Simulation summary

Within r²SCAN+D3(BJ), In6Te2Se3S in P3m1 is found to have a C13 of 11.57 GPa, a C33 of 29.67 GPa, a C44 of 9.41 GPa and a Poisson's ratio (Voigt–Reuss–Hill average) of 0.259.
Pd2Mg2TeSeO12 in C2 was studied in MACE-MPA-0 (machine-learned potential), where its Hill shear modulus equals 55.62 GPa, its Hill-averaged Young's modulus equals 142.9 GPa, its Poisson's ratio (Voigt–Reuss–Hill average) equals 0.284, its aggregate compressional wave velocity VP equals 5.896 km/s, its transverse acoustic velocity vT in polycrystalline form equals 3.236 km/s and its Debye temperature from elastic constants equals 476.3 K.
Mg2HgS2Te in P3m1 (uniaxial ε_[0001] = +1%, ε⊥ = 0) was studied in HSE06, where its computed smallest valence-to-conduction band gap at the same k-point equals 0.360 eV, its ΔE vs. the undeformed cell equals 0.658 meV atom⁻¹ and its σ_uniaxial (tensile > 0) equals 0.836 GPa.
Ca3Sc2O6 in I4/mmm was studied in HSE06, where its heat of formation equals -3.18 eV per atom.
Be2Zn3S5 in R3m was studied in PET-MAD-S 1.6+D3(BJ) (machine-learned potential), where its C44 equals 38.66 GPa, its Poisson's ratio (Voigt–Reuss–Hill average) equals 0.281, its aggregate compressional wave velocity VP equals 6.285 km/s, its transverse acoustic velocity vT in polycrystalline form equals 3.467 km/s and its Debye temperature from elastic constants equals 445.2 K.
Within r2SCAN, V2ZnSe4 in C2/m ((001) biaxial strain, ε = +1.5%) is found to have a distance from Se to its farthest first-shell neighbor of 2.785 Å and a lattice strain Δd/d0 of the (001) planes of -1.008 %.
Within r2SCAN, PtCrHf2 in P4/mmm is found to have a density of states within about 0.2 eV of the Fermi energy of 0.660 states/eV per atom, a ⟨vF⟩ of 4.140 10⁵ m/s, a spin polarization ratio near the Fermi energy of -50.65 % and a maximum local spin moment of 1.292 Bohr magnetons.
Within MACE-MPA-0 (machine-learned potential), CoNiMn2 in P-6m2 is found to have a heat of formation of 0.03 eV per atom.
Within PBEsol, PdCoAs in F-43m is found to have a computed band gap of 0.00 eV.
Cu8Pt in I4/mmm was studied in PET-OMat-S (machine-learned potential), where its Hill shear modulus equals 51.36 GPa, its Hill-averaged Young's modulus equals 138.6 GPa, its C11 equals 245.4 GPa, its C12 equals 83.78 GPa, its C13 equals 131.5 GPa and its C33 equals 190.3 GPa.
Within HSE06, Ni2Cu7Sn3 in Imm2 is found to have a heat of formation of -0.08 eV per atom.
TiRuSb2O8 in Amm2 was studied in r2SCAN, where its atomic volume equals 12.6 Å³/atom.